Compound & Theory & Remark & Formation energy of the Al vacancy [eV] & Formation energy of the Al self-interstitial [eV] \\
\hline
grain-boundary self-diffusion of Al along the Σ5 (310)[001] STGB in fcc Al & r²SCAN & this method missed its lab check & 0.58 & 0.47 \\